DFT results

| formula | space group | theory | frequency of the lowest Γ-point optical mode (negative values denote imaginary frequencies) [1/cm] |
|---|---|---|---|
| CaAu2Si2 | No. 139 | SevenNet-l3i5 (machine-learned potential) | 41.77 |